First-principles data

## BaSnS2 [P2_1/c, monoclinic], biaxial ε∥ = +1%, (010) plane
LDA results
maximum distance from S to its first-shell neighbors: 2.610 Å
lattice strain Δd/d0 of the (010) planes: -0.570 %

## Mg5Cd3S8 [P222, orthorhombic], -0.5% axial strain in the [100] direction
PBEsol results
maximum distance from S to its first-shell neighbors: 2.524 Å
average strain perpendicular to the loading direction: 0.209 %

## BaPbN2C2S2Cl2 [Pm, monoclinic], -1.6% axial strain in the [010] direction
PBEsol results
maximum distance from S to its first-shell neighbors: 1.627 Å
average strain perpendicular to the loading direction: 0.732 %

## In2S2Se [Cc, monoclinic], biaxial ε∥ = -3%, (001) plane
PBEsol results
maximum distance from S to its first-shell neighbors: 2.758 Å
lattice strain Δd/d0 of the (001) planes: 3.010 %

## Al2TeS [Fmmm], at 1 GPa
r2SCAN results
maximum distance from S to its first-shell neighbors: 2.249 Å
ΔV/V: -3.652 %

## Na3AgS2 [Ibam, orthorhombic], biaxial ε∥ = +0.5%, (001) plane
PBEsol results
maximum distance from S to its first-shell neighbors: 2.360 Å
lattice strain Δd/d0 of the (001) planes: -0.502 %

## Rb2PtS2 [Immm, orthorhombic], biaxial ε∥ = +1.5%, (001) plane
PBE results
maximum distance from S to its first-shell neighbors: 2.410 Å
lattice strain Δd/d0 of the (001) planes: -0.732 %

## Pb4SSeTe2 [Pmm2, orthorhombic], biaxial ε∥ = +0.8%, (001) plane
PBE results
maximum distance from S to its first-shell neighbors: 3.226 Å
lattice strain Δd/d0 of the (001) planes: -0.577 %

## Sr2RuO2S2 [Imm2]
r2SCAN results
maximum distance from S to its first-shell neighbors: 3.354 Å

## HfSSe [P2/m], +0.75% biaxial strain in the (100) plane
PBE+D3(BJ) results
maximum distance from S to its first-shell neighbors: 2.555 Å
lattice strain Δd/d0 of the (100) planes: -0.298 %

## BaVO2S [Pmm2, orthorhombic], +2.25% axial strain in the [010] direction
PBEsol results
maximum distance from S to its first-shell neighbors: 2.365 Å

## NiPS3 [C2/m, monoclinic], -1% axial strain in the [100] direction
PBE+D3(BJ) results
maximum distance from S to its first-shell neighbors: 2.037 Å
average strain perpendicular to the loading direction: 0.209 %

## HfPtS4 [P2/m, monoclinic], biaxial ε∥ = +1.5%, (100) plane
r²SCAN+D3(BJ) results
maximum distance from S to its first-shell neighbors: 2.549 Å
lattice strain Δd/d0 of the (100) planes: -1.290 %

## LiCuZrS3 [Cmcm, orthorhombic], biaxial ε∥ = +2.25%, (001) plane
PBE results
maximum distance from S to its first-shell neighbors: 2.338 Å
lattice strain Δd/d0 of the (001) planes: -0.603 %

## NbW3S7Se [Pm, monoclinic], +1.5% axial strain in the [010] direction
PBE+D3(BJ) results
maximum distance from S to its first-shell neighbors: 2.453 Å
average strain perpendicular to the loading direction: -0.248 %

## MnNiP2S6 [C2, monoclinic], biaxial ε∥ = -1.2%, (001) plane
rev-vdW-DF2 results
maximum distance from S to its first-shell neighbors: 2.041 Å
lattice strain Δd/d0 of the (001) planes: 0.519 %